First-principles data

| formula | system | method | remark | result |
|---|---|---|---|---|
| amorphous Ga-Zn oxide (Ga:Zn = 2:1) | Zn atom (bonded to 4 O; 3.60 Å from the defect) at an O vacancy holding two H (charge 0; as two H on metals; the missing O was bonded to 2 Ga and 2 Zn; nearest metals Ga at 2.2 Å, Ga at 2.4 Å, Zn at 2.5 Å, Zn at 2.6 Å and Ga at 3.6 Å) | LAK on r2SCAN geometries | such values missed their lab check; a learned potential made the glass | C_Q (e²qQ/h) of ⁶⁷Zn 26.3 MHz |
| amorphous oxide of Ga and Zn in the atomic ratio 1:5 | Zn atom (bonded to 4 O at 1.94 to 2.07 Å) (the higher in coupling of 2 such), non-defective cell, melt-quench realization 4 | LAK on r2SCAN geometries | such values missed their lab check; a learned potential made the glass | C_Q (e²qQ/h) of ⁶⁷Zn 23.9 MHz |
| amorphous Ga-Zn oxide (Ga:Zn = 1:1) | Zn atom (bonded to 4 O; 3.28 Å from the defect) at an O vacancy holding one H (charge +1; as H on metal; the missing O was bonded to 1 Ga and 3 Zn; nearest metals Ga at 1.9 Å, Zn at 2.1 Å, Zn at 2.7 Å, Ga at 2.8 Å and Zn at 3.1 Å) | HSE06 on r2SCAN geometries | such values missed their lab check; a learned potential made the glass | C_Q (e²qQ/h) of ⁶⁷Zn -16.9 MHz |
| amorphous In-Ga-Zn oxide (In:Ga:Zn = 1:3:6) | Zn atom (bonded to 4 O; 3.31 Å from the defect) at an O vacancy (charge 0; the missing O was bonded to 1 Ga and 3 Zn; nearest metals Zn at 1.4 Å, Ga at 1.6 Å, Zn at 2.4 Å, Zn at 2.6 Å and Zn at 3.3 Å) | r²SCAN | such values missed their lab check; a learned potential made the glass; includes a lasting rearrangement of the glass | C_Q (e²qQ/h) of ⁶⁷Zn 32.4 MHz; quadrupole asymmetry parameter η 0.76 |
| a-InGaZnO (In:Ga:Zn = 2:3:1) | Zn atom (bonded to 5 O at 1.96 to 2.47 Å), non-defective cell, melt-quench realization 8 | LAK on r2SCAN geometries | such values missed their lab check; a learned potential made the glass | C_Q (e²qQ/h) of ⁶⁷Zn -6.2 MHz |
| amorphous In-Zn oxide (In:Zn = 1:3) | Zn atom (bonded to 4 O; 3.77 Å from the defect) at an O vacancy (charge +2; the missing O was bonded to 1 In and 3 Zn; nearest metals Zn at 2.1 Å, Zn at 2.1 Å, In at 2.5 Å, Zn at 2.8 Å and In at 3.3 Å) | HSE06 on r2SCAN geometries | such values missed their lab check; a learned potential made the glass | C_Q (e²qQ/h) of ⁶⁷Zn -26.5 MHz |
| amorphous oxide of In and Zn in the atomic ratio 1:5 | Zn atom (bonded to 4 O; 3.87 Å from the defect) at interstitial H (charge -1; as a hydroxyl; nearest metals Zn at 2.5 Å, Zn at 2.5 Å, Zn at 2.6 Å, Zn at 2.7 Å and In at 2.9 Å) | r²SCAN | such values missed their lab check; a learned potential made the glass; it may ionize in a larger cell; metals trap two of the electrons, and in HSE06 such forms are almost never as stable as charge +1; includes a lasting rearrangement of the glass | C_Q (e²qQ/h) of ⁶⁷Zn -19.6 MHz; quadrupole asymmetry parameter η 0.70 |
| amorphous In-Zn oxide (In:Zn = 1:2) | Zn atom (bonded to 4 O at 1.93 to 2.00 Å), defect-free, quenched sample 7 | r2SCAN with semicore states | such values missed their lab check; a learned potential made the glass | C_Q (e²qQ/h) of ⁶⁷Zn 25.1 MHz |
| amorphous Ga-Zn oxide (Ga:Zn = 1:2) | Zn atom (bonded to 4 O; 3.07 Å from the defect) at an O vacancy holding two H (charge 0; as two H on metals; the missing O was bonded to 1 Ga and 3 Zn; nearest metals Ga at 1.8 Å, Zn at 2.1 Å, Zn at 2.2 Å, Zn at 3.1 Å and Zn at 3.2 Å) | r²SCAN | such values missed their lab check; a learned potential made the glass; includes a lasting rearrangement of the glass | C_Q (e²qQ/h) of ⁶⁷Zn 12.6 MHz; quadrupole asymmetry parameter η 0.66 |
| amorphous In-Ga-Zn oxide (In:Ga:Zn = 1:1:2) | Zn atom (bonded to 3 O and 1 H; to 4 O without the defect; 1.71 Å from the defect) at an O vacancy holding one H (charge -1; as H on metal; the missing O was bonded to 1 In and 3 Zn; nearest metals Zn at 1.7 Å, In at 1.8 Å, Zn at 2.2 Å, Zn at 2.5 Å and Zn at 3.5 Å) | HSE06 on r2SCAN geometries | such values missed their lab check; a learned potential made the glass; it may ionize in a larger cell; metals trap two of the electrons, and in HSE06 such forms are almost never as stable as charge +1 | C_Q (e²qQ/h) of ⁶⁷Zn 31.2 MHz |
| a-InGaZnO (In:Ga:Zn = 5:1:3) | Zn atom (with a share of the trapped electrons; neighbours O at 2.00, 2.02 and 2.03 Å; nearest metal Ga at 2.46 Å; 1.57 Å from the defect) at an O vacancy (charge 0; the missing O was bonded to 1 In, 1 Ga and 1 Zn; nearest metals Ga at 1.4 Å, Zn at 1.6 Å, In at 2.1 Å, Zn at 3.3 Å and Zn at 3.4 Å) | HSE06 on r2SCAN geometries | such values missed their lab check; a learned potential made the glass | C_Q (e²qQ/h) of ⁶⁷Zn 12.6 MHz; quadrupole asymmetry parameter η 0.64 |
| a-InGaZnO (In:Ga:Zn = 2:1:3) | Zn atom (bonded to 4 O; 3.04 Å from the defect) at interstitial H (charge -1; as H on metal; nearest metals In at 1.8 Å, Zn at 2.4 Å, Zn at 2.5 Å, In at 2.8 Å and Zn at 3.0 Å) | HSE06 on r2SCAN geometries | such values missed their lab check; a learned potential made the glass; usually not the lowest form at this charge | C_Q (e²qQ/h) of ⁶⁷Zn -26.9 MHz |
| amorphous In-Ga-Zn oxide (In:Ga:Zn = 1:3:2) | Zn atom (bonded to 4 O at 1.95 to 2.00 Å), defect-free, quenched sample 8 | LAK on r2SCAN geometries | such values missed their lab check; a learned potential made the glass | C_Q (e²qQ/h) of ⁶⁷Zn -16.9 MHz |
| amorphous oxide of In and Zn in the atomic ratio 2:1 | Zn atom (bonded to 4 O; 3.64 Å from the defect) at an O vacancy holding one H (charge -1; as H on metal; the missing O was bonded to 3 In; nearest metals In at 1.8 Å, In at 2.0 Å, In at 3.0 Å, In at 3.5 Å and Zn at 3.5 Å) | HSE06 on r2SCAN geometries | such values missed their lab check; a learned potential made the glass; it may ionize in a larger cell; metals trap two of the electrons, and in HSE06 such forms are almost never as stable as charge +1; includes a lasting rearrangement of the glass | C_Q (e²qQ/h) of ⁶⁷Zn 21.0 MHz |
| a-InGaZnO (In:Ga:Zn = 3:2:1) | Zn atom (bonded to 5 O at 1.98 to 2.29 Å), non-defective cell, melt-quench realization 5 | LAK on r2SCAN geometries | such values missed their lab check; a learned potential made the glass | C_Q (e²qQ/h) of ⁶⁷Zn -12.4 MHz |
| amorphous In-Ga-Zn oxide (In:Ga:Zn = 1:1:4) | Zn atom (bonded to 4 O; 2.04 Å from the defect) at an O vacancy (charge +2; the missing O was bonded to 4 Zn; nearest metals Zn at 1.9 Å, Zn at 2.0 Å, Zn at 2.2 Å, Zn at 2.5 Å and Zn at 3.4 Å) | r²SCAN | such values missed their lab check; a learned potential made the glass; includes a lasting rearrangement of the glass | C_Q (e²qQ/h) of ⁶⁷Zn 29.3 MHz; quadrupole asymmetry parameter η 0.64 |
| a-InGaZnO (In:Ga:Zn = 2:1:2) | Zn atom (bonded to 4 O at 1.92 to 2.04 Å), non-defective cell, melt-quench realization 7 | LAK on r2SCAN geometries | such values missed their lab check; a learned potential made the glass | C_Q (e²qQ/h) of ⁶⁷Zn -7.1 MHz |
| a-InGaZnO (In:Ga:Zn = 1:4:1) | Zn atom (bonded to 4 O; to 5 O without the defect; 3.34 Å from the defect) at an O vacancy holding two H (charge 0; as two H on metals; the missing O was bonded to 3 Ga; nearest metals Ga at 2.1 Å, Ga at 2.3 Å, Ga at 2.9 Å, Zn at 3.0 Å and Ga at 3.2 Å) | r²SCAN | such values missed their lab check; a learned potential made the glass; includes a lasting rearrangement of the glass | C_Q (e²qQ/h) of ⁶⁷Zn -17.6 MHz; quadrupole asymmetry parameter η 0.43 |
| a-InGaZnO (In:Ga:Zn = 5:1:6) | Zn atom (bonded to 4 O at 1.91 to 2.13 Å), non-defective cell, melt-quench realization 6 | LAK on r2SCAN geometries | such values missed their lab check; a learned potential made the glass | C_Q (e²qQ/h) of ⁶⁷Zn 37.4 MHz |
| amorphous oxide of In and Zn in the atomic ratio 1:1 | Zn atom (bonded to 4 O; 2.72 Å from the defect) at interstitial H (charge -1; as a hydroxyl; nearest metals Zn at 2.5 Å, Zn at 2.7 Å, In at 2.8 Å, In at 2.8 Å and In at 3.0 Å) | r²SCAN | such values missed their lab check; a learned potential made the glass; it may ionize in a larger cell; metals trap two of the electrons, and in HSE06 such forms are almost never as stable as charge +1 | C_Q (e²qQ/h) of ⁶⁷Zn 10.6 MHz; quadrupole asymmetry parameter η 0.63 |
| a-InGaZnO (In:Ga:Zn = 1:2:1) | Zn atom (bonded to 4 O at 1.96 to 2.17 Å), non-defective cell, melt-quench realization 5 | r2SCAN with semicore states | such values missed their lab check; a learned potential made the glass | C_Q (e²qQ/h) of ⁶⁷Zn -21.9 MHz |
| amorphous oxide of Ga and Zn in the atomic ratio 5:1 | Zn atom (neighbours O at 1.89, 1.95, 2.03 and 2.08 Å; nearest metal Ga at 2.99 Å; 3.84 Å from the defect) at interstitial H (charge +1; as a hydroxyl; nearest metals Ga at 2.3 Å, Zn at 2.3 Å, Ga at 2.7 Å, Ga at 3.0 Å and Ga at 3.6 Å) | LAK on r2SCAN geometries | such values missed their lab check; a learned potential made the glass; the sign means little, as η is near 1 | C_Q (e²qQ/h) of ⁶⁷Zn 18.6 MHz; quadrupole asymmetry parameter η 0.90 |